Simulation summary

compound, case, functional, remark, result
Cl substituting for Al at the metastable form of the coincidence interface of Al3Sc(111) with N-terminated wurtzite AlN(000-1), "substituting at the Al site of greatest compression, areal density one solute per 1.16 nm², 4:13 cell matching, rotation angle 13.9°, AlN in-plane strains of 3.2% and 3.2%", r²SCAN, "not checked against measurements; an idealized interface, with no sites tried inside the AlN; the clean interface may be only metastable", segregation energy from a substitutional site in bulk Al3Sc (negative if bound) -1.61 eV
Si substituting for Al at the coincidence interface of Al3Sc(111) with Ta-terminated WC-type TaN(0001), "substituting for Al 1.1 Å from the interface plane, one solute atom per 0.87 nm², matched at 1:4 surface cells, rotated by 0°, TaN strained by -1.6% and -1.6%", r²SCAN, "not checked against measurements; an idealized interface, with no sites tried inside the TaN", segregation energy from a substitutional site in bulk Al3Sc (negative if bound) -0.33 eV
Sc substituting for Al at the Σ11 (113)[1-10] symmetric tilt grain boundary in L12 Al3Sc, "substituting on the most compressed Al site, one antisite atom per 1.11 nm²", r²SCAN, not checked against measurements, segregation energy from a substitutional site in bulk Al3Sc (negative if bound) 0.07 eV
P substituting for Al at the coincidence interface of Al3Sc(111) with N-terminated TiN(111), "substituting on the most compressed Al site, one solute atom per 0.87 nm², matched at 1:4 surface cells, rotated by 0°, TiN strained by -3.4% and -3.4%", r²SCAN, "not checked against measurements; an idealized interface, with no sites tried inside the TiN", segregation energy from a substitutional site in bulk Al3Sc (negative if bound) 0.50 eV
P substituting for Al at the coincidence interface of Al3Sc(111) with O-terminated α-quartz SiO2(0001), "substituting on the most open Al site, one solute atom per 0.87 nm², matched at 3:4 surface cells, rotated by 30°, SiO2 strained by 1.7% and 1.7%", r²SCAN, "not checked against measurements; an idealized interface, with no sites tried inside the SiO2; the partner has distorted; a lower structure may exist; the solute relaxes over 1 Å off that site", segregation energy from a substitutional site in bulk Al3Sc (negative if bound) -1.16 eV
Al incorporated on an interfacial Sc lattice site in a commensurate Al₃Sc(111)/Ru(0001) heterostructure, "interfacial area of 0.87 nm² per antisite, 3:13 surface-cell matching, rotated 16.1°, strains of 2.7% and 2.7% applied to Ru", RPBE, "not checked against measurements; an idealized interface, with no sites tried inside the Ru", segregation energy from a substitutional site in bulk Al3Sc (negative if bound) (most stable site) -1.22 eV
Cl incorporated on an interfacial Al lattice site in a commensurate Al₃Sc(111)/Ti(0001) heterostructure, "replacing one Al atom 0.5 Å from the interface, one solute per 0.87 nm², 1:4 commensurate surface cells, twist angle 0°, in-plane strains of -1.6% and -1.6% in Ti", r²SCAN, "not checked against measurements; an idealized interface, with no sites tried inside the Ti", segregation energy from a substitutional site in bulk Al3Sc (negative if bound) -1.30 eV